Simulation summary

Q: What does HSE06 give for La₂Rh₆BC [Fm3̄m, no. 225]?
A: The mean density of states in a window of roughly ±0.2 eV centred on EF is 0.293 states/eV per atom.